DFT results

With HSE06 hybrid DFT, we obtain for ordered ScGa0.5Al0.5 (Fm-3m) (remark: without LO-TO splitting) a highest Γ-point phonon frequency of 283 cm-1.